[r2SCAN] LiAlSeBr2 (C222): volume = 28.8 Å3/atom